Computed values

r2SCAN meta-GGA run on BaMg5Zn2 (space group Immm), (100) surface finished: work function = 3.27 eV
r2SCAN meta-GGA run on CaMg5Zn2 (space group Immm), (010) surface finished: work function = 3.21 eV